Simulation summary

Au2B2SeS3 (C2) / r2SCAN / r2SCAN-calculated gap in the absence of spin-orbit effects 1.70 eV
ScFeCoB2 (I-4m2) / r2SCAN / real permittivity ε′ at 633 nm -3.9 / absorptive part ε_2 of the complex permittivity for 633 nm light 23